First-principles data

Mn3CP (Cmcm); SevenNet-l3i5 (machine-learned potential) (remark: doubtful: it relaxed to a cell whose proportions differ from the given one's by over 8%); lowest ω_opt(Γ) (< 0 if imaginary): 92.50 1/cm
Ba₂PtIrSb₂ (P6̄m2); DFT-LDA; lowest ω_opt(Γ) (< 0 if imaginary): 48.05 1/cm
Cd₂ZnS₂Te (P3m1); DFT (PBEsol); lowest ω_opt(Γ) (< 0 if imaginary): 29.29 1/cm
Ni6HfGe4 (P-6m2); PET-OMat-S (machine-learned potential); lowest ω_opt(Γ) (< 0 if imaginary): 81.92 1/cm
Pt₆Mn₅Ru (C2/m); DFT (PBEsol) (remark: not the ground state); lowest ω_opt(Γ) (< 0 if imaginary): 62.76 1/cm
Ta₃PdNi₂ (P4/mmm); MACE-MPA-0 (machine-learned potential); lowest ω_opt(Γ) (< 0 if imaginary): 62.62 1/cm
Pt₄PdNi₇ (P1̄); EAM (force field); lowest ω_opt(Γ) (< 0 if imaginary): 71.71 1/cm
YPd₅Te (P4/mmm); DFT (PBEsol); lowest ω_opt(Γ) (< 0 if imaginary): 98.97 1/cm; R(589 nm): 58.76 %; optical constant n at 589 nm: 3.094; extinction coefficient k at 589 nm: 3.640; optical constant n at 193 nm: 1.457; extinction coefficient k at 193 nm: 1.869
CuSiP2 (I-42d); PET-OMAD-S (machine-learned potential); lowest ω_opt(Γ) (< 0 if imaginary): 90.72 1/cm
NaHS (Pmc21); DFT (PBEsol); lowest ω_opt(Γ) (< 0 if imaginary): 20.30 1/cm; one-third of the trace of the high-frequency dielectric tensor: 2.671; mean long-wavelength refractive index: 1.634
PbBiPO₆ (P312); SevenNet-0 (machine-learned potential); lowest ω_opt(Γ) (< 0 if imaginary): 66.94 1/cm
Cd₂PtO₄ (Cmmm); BEEF-vdW; lowest ω_opt(Γ) (< 0 if imaginary): 63.72 1/cm
B2NSb, sheet, +0.75% biaxial strain in its plane; PET-MAD-S 1.6 (machine-learned potential); lowest ω_opt(Γ) (< 0 if imaginary): 133.3 1/cm
GdYO4 (Cm); MACE-MPA-0 (machine-learned potential); lowest ω_opt(Γ) (< 0 if imaginary): 109.7 1/cm
ZnIn₄As₄S (R3m); PET-OMAD-S (machine-learned potential); lowest ω_opt(Γ) (< 0 if imaginary): 30.15 1/cm
Ti4AgAl5 (P4/mmm); MACE-MPA-0 (machine-learned potential); lowest ω_opt(Γ) (< 0 if imaginary): 54.24 1/cm
ScCr₅ (C2/m); MACE-MPA-0 (machine-learned potential); lowest ω_opt(Γ) (< 0 if imaginary): 108.3 1/cm
HfRh₄In₂Si (P4/mmm); DFT (PBEsol); lowest ω_opt(Γ) (< 0 if imaginary): 89.21 1/cm
C₁₂H₁₂S₄ (P2₁/c), P = 6 GPa; SevenNet-0+D3(BJ) (machine-learned potential); lowest ω_opt(Γ) (< 0 if imaginary): 32.34 1/cm
C₁₈H₈N₄O₂ (C2/m), P = 2 GPa; HSE06+D3(BJ); lowest ω_opt(Γ) (< 0 if imaginary): 59.80 1/cm
CoMoAs₂ (P6₃/mmc); hybrid DFT (HSE06); lowest ω_opt(Γ) (< 0 if imaginary): 115.9 1/cm
YScO₄ (Cm); SevenNet-0 (machine-learned potential); lowest ω_opt(Γ) (< 0 if imaginary): 136.3 1/cm
Ca₂Ni₃CuGaSi (P3m1); MACE-MPA-0 (machine-learned potential); lowest ω_opt(Γ) (< 0 if imaginary): 54.00 1/cm
PtCo3Al4 (P4/mmm); MACE-MPA-0 (machine-learned potential); lowest ω_opt(Γ) (< 0 if imaginary): 75.62 1/cm
Ba2YNbO6 (Fm-3m); PET-OMAD-S (machine-learned potential); lowest ω_opt(Γ) (< 0 if imaginary): -89.56 1/cm
ZnAc₂O₄ (I4/mmm); SevenNet-0 (machine-learned potential); lowest ω_opt(Γ) (< 0 if imaginary): -68.33 1/cm
Mg₂Zn₂Se₃Te (C2); PET-OMAD-S (machine-learned potential); lowest ω_opt(Γ) (< 0 if imaginary): 61.06 1/cm
L10 PdHg, [100], [001] shear strain component = +4.5%; DFT (PBEsol); lowest ω_opt(Γ) (< 0 if imaginary): 118.2 1/cm
Y2FeC2 (C2/m); PET-OMat-S (machine-learned potential); lowest ω_opt(Γ) (< 0 if imaginary): 126.8 1/cm
Co₂AgCu (P4mm); EAM (force field); lowest ω_opt(Γ) (< 0 if imaginary): 96.26 1/cm
As₂O₂Se (I4/mmm); MACE-MPA-0 (machine-learned potential); lowest ω_opt(Γ) (< 0 if imaginary): -127.7 1/cm
SrAg₂Ga₃ (P6/mmm); DFT (PBEsol); lowest ω_opt(Γ) (< 0 if imaginary): 46.20 1/cm